Relaxed structures from a DFT study of Ni on B's site at the perfect screw dislocation in BN (F-43m)

They can include metastable forms and reference structures, such as a clean host or a free molecule. Learned potentials proposed many of the starting structures, and made any amorphous part.

The defect in the perfect supercell (B287N288Ni, charge -2, net moment 1 μB), relaxed in r2SCAN:
576
Lattice="13.2641 -12.5055 0 13.2641 12.5055 0 0 0 10.2107" pbc="T T T"
N 13.26 -10.94 0
B 14.73 -10.423 0
N 14.727 -8.861 0.001
N 10.313 -8.847 0.001
B 11.785 -8.333 0
B 16.201 -8.342 -0.001
N 7.367 -6.765 0
N 11.783 -6.77 0
N 16.19 -6.783 0.002
B 13.257 -6.253 0
B 8.839 -6.247 0
N 8.839 -4.684 0
N 13.253 -4.69 0
N 17.629 -4.698 0.02
B 5.894 -4.163 0
B 10.313 -4.165 0
B 14.73 -4.172 0
N 5.894 -2.602 0
N 10.315 -2.604 0
N 14.733 -2.608 0
N 23.584 -2.601 0.008
B 2.943 -2.084 0
B 7.367 -2.079 0
B 11.791 -2.084 0
N 2.945 -0.522 0
N 7.368 -0.519 0
N 11.792 -0.524 -0.001
N 16.212 -0.522 -0.001
N 20.621 -0.467 0.02
N 25.056 -0.515 0.001
B 4.417 0.002 0
B 8.843 0.004 0
B 13.268 -0.002 -0.001
B 26.521 -0.002 0
N 4.417 1.56 0
N 8.845 1.562 0
N 13.269 1.559 0
N 17.687 1.568 0
N 22.107 1.585 0.002
B 5.893 2.088 0
B 10.321 2.085 0
B 14.743 2.082 0
B 19.16 2.093 0.001
B 23.579 2.093 -0.001
N 5.889 3.64 0.001
N 10.325 3.637 0.002
N 14.744 3.645 0
N 19.158 3.659 0.001
B 7.369 4.18 0.001
B 11.794 4.167 0.002
B 16.214 4.169 0
B 20.631 4.176 0
N 7.365 5.724 0.007
N 11.802 5.723 0.004
N 16.216 5.732 0
B 8.863 6.259 0.025
B 13.266 6.25 0.002
B 17.685 6.256 0
N 13.276 7.812 0.002
N 17.687 7.819 0
B 10.316 8.314 0.025
B 14.737 8.335 0
N 14.739 9.899 0
B 11.777 10.415 0.001
N 8.981 7.716 0.206
B 12.521 -10.421 1.276
N 12.52 -8.856 1.277
N 16.941 -8.861 1.276
B 9.576 -8.331 1.277
B 13.993 -8.338 1.276
N 9.575 -6.767 1.277
N 13.989 -6.776 1.278
N 18.414 -6.78 1.276
B 15.465 -6.256 1.277
B 6.63 -6.247 1.276
B 11.048 -6.25 1.276
N 6.631 -4.684 1.276
N 11.047 -4.687 1.276
N 15.453 -4.693 1.283
N 19.897 -4.701 1.273
B 8.103 -4.163 1.276
B 12.522 -4.169 1.277
B 16.932 -4.177 1.279
B 21.41 -4.198 1.289
N 3.685 -2.603 1.276
N 8.104 -2.602 1.276
N 12.524 -2.607 1.276
N 16.943 -2.607 1.277
N 21.379 -2.604 1.273
B 5.156 -2.08 1.276
B 9.579 -2.081 1.276
B 14.003 -2.087 1.276
B 18.432 -2.092 1.266
B 22.844 -2.092 1.269
N 0.737 -0.52 1.277
N 5.157 -0.52 1.276
N 9.58 -0.521 1.276
N 14.003 -0.524 1.276
N 18.422 -0.516 1.277
N 22.844 -0.513 1.276
B 2.206 0 1.276
B 6.631 0.004 1.276
B 11.056 -0.001 1.276
B 15.48 -0.004 1.275
B 19.897 0.017 1.279
B 24.313 -0.002 1.274
N 2.206 1.562 1.277
N 6.631 1.561 1.277
N 11.059 1.556 1.276
N 15.478 1.562 1.276
N 19.892 1.584 1.283
N 24.315 1.569 1.276
B 3.68 2.085 1.276
B 8.107 2.087 1.277
B 12.532 2.081 1.276
B 16.953 2.083 1.276
B 21.368 2.093 1.277
N 8.109 3.638 1.28
N 12.536 3.64 1.278
N 16.951 3.65 1.276
N 21.367 3.659 1.278
B 5.157 4.17 1.274
B 9.593 4.155 1.289
B 14.006 4.166 1.277
B 18.423 4.174 1.277
N 9.607 5.68 1.307
N 14.011 5.727 1.278
N 18.423 5.738 1.276
B 11.066 6.243 1.289
B 6.638 6.253 1.269
B 15.478 6.252 1.276
N 11.11 7.806 1.307
N 15.482 7.816 1.277
B 12.543 8.329 1.289
B 16.949 8.339 1.276
N 12.535 9.899 1.28
B 13.997 10.419 1.277
B 19.17 -4.178 2.543
N 19.162 -2.609 2.549
B 20.643 -2.093 2.542
N 13.26 -10.941 2.553
B 14.733 -10.421 2.553
N 10.312 -8.853 2.553
N 14.731 -8.859 2.553
B 11.784 -8.336 2.553
B 16.208 -8.337 2.552
N 7.367 -6.766 2.553
N 11.783 -6.772 2.553
N 16.204 -6.777 2.553
B 13.257 -6.253 2.553
B 17.686 -6.254 2.55
B 8.839 -6.248 2.553
N 8.839 -4.685 2.552
N 13.254 -4.69 2.554
N 17.679 -4.694 2.553
B 5.894 -4.163 2.552
B 10.313 -4.166 2.552
B 14.731 -4.172 2.554
N 5.895 -2.602 2.553
N 10.314 -2.604 2.552
N 14.734 -2.607 2.553
N 23.588 -2.609 2.555
B 2.946 -2.083 2.553
B 7.367 -2.08 2.553
B 11.79 -2.085 2.552
B 16.216 -2.089 2.551
N 2.947 -0.52 2.553
N 7.369 -0.52 2.553
N 11.792 -0.525 2.552
N 16.212 -0.522 2.553
N 20.634 -0.515 2.553
N 25.054 -0.52 2.553
B 4.419 0.003 2.553
B 8.844 0.002 2.553
B 13.268 -0.003 2.552
B 17.691 -0.004 2.551
B 22.106 -0.002 2.55
B 26.523 -0.002 2.552
N 4.419 1.563 2.553
N 8.846 1.558 2.554
N 13.27 1.558 2.552
N 17.686 1.566 2.553
N 22.105 1.57 2.553
B 5.895 2.088 2.552
B 10.324 2.077 2.556
B 14.743 2.081 2.552
B 19.16 2.091 2.554
B 23.576 2.085 2.552
N 5.894 3.644 2.553
N 10.331 3.624 2.561
N 14.745 3.644 2.553
N 19.158 3.657 2.554
B 7.374 4.17 2.552
B 11.8 4.16 2.557
B 16.215 4.168 2.552
B 20.631 4.175 2.553
N 7.374 5.724 2.555
N 11.811 5.717 2.561
N 16.218 5.732 2.553
B 8.859 6.24 2.559
B 13.275 6.247 2.557
B 17.686 6.257 2.552
N 8.856 7.805 2.59
N 13.29 7.811 2.561
N 17.689 7.82 2.552
B 10.333 8.325 2.559
B 14.746 8.335 2.556
N 14.743 9.9 2.554
B 11.789 10.415 2.552
B 12.521 -10.422 3.829
N 12.521 -8.857 3.829
N 16.944 -8.86 3.829
B 9.575 -8.334 3.829
B 13.995 -8.337 3.829
N 9.574 -6.769 3.829
N 13.993 -6.775 3.828
N 18.42 -6.778 3.828
B 11.047 -6.251 3.829
B 15.471 -6.254 3.828
B 6.63 -6.247 3.829
N 6.631 -4.684 3.829
N 11.046 -4.687 3.829
N 15.467 -4.692 3.828
N 19.898 -4.695 3.828
B 8.103 -4.163 3.829
B 12.521 -4.169 3.828
B 16.952 -4.174 3.828
B 21.386 -4.181 3.831
N 3.687 -2.603 3.829
N 8.104 -2.602 3.829
N 12.524 -2.606 3.828
N 16.948 -2.608 3.828
N 21.374 -2.607 3.828
B 5.157 -2.08 3.829
B 9.579 -2.082 3.829
B 14.002 -2.087 3.828
B 18.432 -2.092 3.828
B 22.846 -2.093 3.829
N 0.736 -0.521 3.829
N 5.157 -0.519 3.829
N 9.581 -0.523 3.829
N 14.002 -0.524 3.829
N 18.424 -0.521 3.828
N 22.845 -0.519 3.828
B 2.207 0.001 3.829
B 6.631 0.004 3.829
B 11.057 -0.004 3.829
B 15.479 -0.003 3.828
B 19.901 -0.003 3.828
B 24.314 -0.004 3.829
N 2.207 1.563 3.829
N 6.632 1.562 3.829
N 11.061 1.55 3.83
N 15.478 1.562 3.829
N 19.895 1.571 3.828
N 24.314 1.566 3.829
B 3.682 2.086 3.829
B 8.109 2.085 3.829
B 12.534 2.078 3.829
B 16.952 2.083 3.828
B 21.368 2.086 3.828
N 8.111 3.64 3.829
N 12.54 3.636 3.83
N 16.951 3.65 3.829
N 21.367 3.655 3.829
B 5.159 4.171 3.829
B 9.591 4.159 3.83
B 14.009 4.163 3.83
B 18.422 4.175 3.829
N 9.595 5.713 3.831
N 14.016 5.725 3.83
N 18.423 5.739 3.829
B 11.066 6.243 3.831
B 6.64 6.252 3.829
B 15.482 6.252 3.83
N 11.075 7.806 3.831
N 15.488 7.815 3.83
B 12.539 8.33 3.83
B 16.952 8.339 3.829
N 12.534 9.897 3.83
B 14 10.419 3.829
N 13.26 -10.942 5.105
B 14.733 -10.421 5.105
N 10.312 -8.853 5.104
N 14.731 -8.859 5.105
B 11.784 -8.336 5.105
B 16.208 -8.337 5.105
N 7.367 -6.766 5.104
N 11.782 -6.772 5.104
N 16.203 -6.777 5.104
B 13.257 -6.253 5.104
B 17.686 -6.254 5.107
B 8.839 -6.248 5.105
N 8.839 -4.685 5.105
N 13.253 -4.69 5.102
N 17.678 -4.694 5.102
B 5.894 -4.163 5.106
B 10.313 -4.166 5.105
B 14.73 -4.172 5.102
B 19.168 -4.178 5.113
N 5.895 -2.602 5.105
N 10.314 -2.604 5.105
N 14.734 -2.607 5.103
N 19.162 -2.608 5.106
N 23.587 -2.609 5.103
B 2.946 -2.083 5.105
B 7.367 -2.08 5.105
B 11.79 -2.085 5.105
B 16.216 -2.089 5.105
B 20.643 -2.091 5.113
N 2.947 -0.52 5.105
N 7.369 -0.52 5.105
N 11.792 -0.525 5.106
N 16.212 -0.522 5.103
N 20.633 -0.514 5.102
N 25.054 -0.521 5.105
B 4.419 0.003 5.105
B 8.844 0.002 5.105
B 13.268 -0.003 5.106
B 17.69 -0.003 5.105
B 22.106 -0.002 5.107
B 26.523 -0.002 5.105
N 4.419 1.563 5.105
N 8.846 1.558 5.105
N 13.27 1.557 5.106
N 17.686 1.567 5.103
N 22.105 1.571 5.104
B 5.895 2.088 5.105
B 10.324 2.078 5.104
B 14.743 2.081 5.106
B 19.159 2.092 5.102
B 23.576 2.085 5.105
N 5.894 3.645 5.105
N 10.33 3.627 5.101
N 14.745 3.644 5.106
N 19.158 3.658 5.103
B 7.374 4.17 5.106
B 11.8 4.16 5.104
B 16.215 4.168 5.106
B 20.631 4.175 5.104
N 7.374 5.724 5.103
N 11.81 5.718 5.101
N 16.218 5.732 5.106
B 8.857 6.243 5.102
B 13.274 6.247 5.104
B 17.687 6.257 5.106
N 8.854 7.807 5.075
N 13.287 7.811 5.101
N 17.689 7.82 5.106
B 10.329 8.326 5.102
B 14.745 8.335 5.104
N 14.743 9.9 5.105
B 11.788 10.415 5.106
B 12.521 -10.421 6.381
N 12.52 -8.856 6.38
N 16.941 -8.861 6.381
B 9.576 -8.331 6.38
B 13.993 -8.338 6.381
N 9.575 -6.767 6.381
N 13.989 -6.776 6.379
N 18.414 -6.78 6.38
B 15.464 -6.256 6.379
B 6.63 -6.247 6.381
B 11.048 -6.25 6.381
N 6.631 -4.684 6.382
N 11.047 -4.687 6.381
N 15.451 -4.693 6.372
N 19.894 -4.7 6.381
B 8.103 -4.163 6.381
B 12.522 -4.169 6.38
B 16.93 -4.177 6.377
B 21.4 -4.191 6.38
N 3.685 -2.603 6.382
N 8.104 -2.602 6.382
N 12.524 -2.607 6.381
N 16.941 -2.607 6.378
N 21.378 -2.601 6.381
B 5.156 -2.08 6.382
B 9.579 -2.081 6.382
B 14.002 -2.087 6.381
B 18.43 -2.091 6.389
B 22.841 -2.091 6.388
N 0.736 -0.521 6.381
N 5.157 -0.52 6.381
N 9.58 -0.521 6.382
N 14.002 -0.524 6.381
N 18.42 -0.515 6.378
N 22.844 -0.513 6.38
B 2.206 0 6.381
B 6.631 0.004 6.381
B 11.056 -0.001 6.382
B 15.48 -0.004 6.381
B 19.896 0.019 6.377
B 24.312 -0.002 6.383
N 2.206 1.562 6.381
N 6.631 1.561 6.381
N 11.059 1.556 6.382
N 15.478 1.562 6.381
N 19.891 1.586 6.372
N 24.315 1.569 6.381
B 3.68 2.086 6.382
B 8.107 2.088 6.382
B 12.532 2.081 6.382
B 16.953 2.084 6.381
B 21.368 2.094 6.379
N 8.109 3.64 6.38
N 12.536 3.64 6.382
N 16.952 3.65 6.381
N 21.367 3.66 6.379
B 5.157 4.171 6.383
B 9.591 4.158 6.373
B 14.006 4.166 6.382
B 18.423 4.174 6.381
N 9.603 5.688 6.358
N 14.011 5.727 6.382
N 18.423 5.738 6.381
B 11.065 6.244 6.374
B 6.637 6.255 6.388
B 15.478 6.252 6.382
N 11.101 7.807 6.358
N 15.482 7.816 6.382
B 12.54 8.329 6.373
B 16.949 8.339 6.382
N 12.534 9.899 6.38
B 13.997 10.419 6.382
N 8.961 7.731 7.475
N 17.626 -4.697 7.632
N 20.619 -0.464 7.632
B 8.862 6.259 7.637
B 10.315 8.315 7.637
N 13.26 -10.941 7.657
B 14.73 -10.423 7.657
N 14.727 -8.862 7.657
N 10.313 -8.847 7.657
B 11.785 -8.333 7.657
B 16.201 -8.341 7.658
N 7.367 -6.765 7.657
N 11.783 -6.77 7.657
N 16.19 -6.784 7.654
B 13.256 -6.253 7.657
B 17.668 -6.26 7.658
B 8.839 -6.247 7.657
N 8.839 -4.684 7.658
N 13.253 -4.69 7.656
B 5.894 -4.163 7.658
B 10.313 -4.165 7.657
B 14.729 -4.172 7.655
B 19.138 -4.188 7.675
N 5.894 -2.602 7.658
N 10.315 -2.604 7.658
N 14.733 -2.608 7.657
N 19.15 -2.6 7.66
N 23.582 -2.602 7.652
B 2.943 -2.084 7.658
B 7.367 -2.079 7.658
B 11.791 -2.084 7.658
B 16.215 -2.09 7.657
B 20.643 -2.06 7.675
N 2.945 -0.522 7.658
N 7.368 -0.519 7.658
N 11.792 -0.524 7.658
N 16.212 -0.522 7.657
N 25.056 -0.516 7.657
B 4.417 0.002 7.658
B 8.843 0.005 7.658
B 13.268 -0.002 7.658
B 17.692 -0.002 7.657
B 22.105 0.017 7.658
B 26.521 -0.002 7.657
N 4.417 1.56 7.657
N 8.845 1.562 7.658
N 13.269 1.559 7.658
N 17.687 1.568 7.657
N 22.107 1.586 7.654
B 5.893 2.089 7.658
B 10.32 2.085 7.659
B 14.743 2.082 7.658
B 19.16 2.094 7.655
B 23.578 2.093 7.657
N 5.889 3.641 7.657
N 10.325 3.638 7.657
N 14.744 3.645 7.658
N 19.158 3.659 7.657
B 7.369 4.181 7.658
B 11.794 4.167 7.658
B 16.214 4.169 7.658
B 20.631 4.177 7.657
N 7.365 5.726 7.652
N 11.802 5.723 7.656
N 16.216 5.732 7.658
B 13.266 6.25 7.658
B 17.686 6.256 7.658
N 13.275 7.812 7.657
N 17.687 7.819 7.658
B 14.737 8.335 7.659
N 14.739 9.899 7.658
B 11.777 10.415 7.658
B 12.523 -10.415 8.934
N 12.522 -8.852 8.934
N 16.93 -8.875 8.934
B 9.576 -8.33 8.934
B 13.993 -8.337 8.934
N 9.575 -6.766 8.934
N 13.988 -6.775 8.934
N 18.377 -6.821 8.934
B 15.463 -6.257 8.933
B 6.63 -6.247 8.934
B 11.048 -6.249 8.934
B 19.867 -6.243 8.935
N 19.637 -4.785 8.928
N 6.631 -4.684 8.934
N 11.047 -4.686 8.934
N 15.452 -4.694 8.933
B 8.103 -4.163 8.934
B 12.522 -4.168 8.934
B 16.932 -4.178 8.93
Ni 21.358 -4.162 8.947
N 3.684 -2.604 8.934
N 8.104 -2.602 8.934
N 12.524 -2.606 8.934
N 16.94 -2.608 8.933
N 21.372 -2.331 8.927
B 5.155 -2.08 8.934
B 9.579 -2.081 8.934
B 14.002 -2.087 8.934
B 18.43 -2.091 8.931
B 22.822 -2.063 8.935
N 0.733 -0.523 8.934
N 5.156 -0.52 8.934
N 9.58 -0.521 8.934
N 14.002 -0.524 8.934
N 18.422 -0.513 8.933
N 22.871 -0.465 8.934
B 2.203 -0.002 8.934
B 6.631 0.006 8.934
B 11.056 0 8.934
B 15.48 -0.004 8.934
B 19.899 0.017 8.93
B 24.318 0.019 8.934
N 2.202 1.558 8.934
N 6.631 1.563 8.934
N 11.058 1.558 8.934
N 15.478 1.562 8.934
N 19.893 1.585 8.933
N 24.324 1.584 8.934
B 3.674 2.08 8.934
B 8.107 2.093 8.935
B 12.531 2.083 8.934
B 16.953 2.084 8.934
B 21.369 2.096 8.933
N 8.108 3.647 8.935
N 12.534 3.642 8.935
N 16.951 3.65 8.934
N 21.368 3.661 8.934
B 5.139 4.159 8.934
B 9.585 4.178 8.936
B 14.004 4.167 8.935
B 18.423 4.174 8.934
N 9.594 5.723 8.936
N 14.008 5.728 8.935
N 18.423 5.738 8.934
B 11.052 6.253 8.936
B 15.476 6.253 8.935
N 11.065 7.804 8.936
N 15.48 7.816 8.935
B 12.519 8.329 8.936
B 16.947 8.339 8.934
N 12.526 9.897 8.935
B 13.991 10.417 8.935
B 17.669 -6.262 10.208
B 19.125 -4.195 10.191
N 19.154 -2.603 10.204
B 16.215 -2.09 10.209
B 20.645 -2.046 10.19
B 17.692 -0.002 10.209
B 22.108 0.017 10.208
